First-principles data

HSE06@PBE run on In2GaAl2P5 [Cm, no. 8], (010) slab, t_film = 6.0 Å finished: electron affinity = 4.59 eV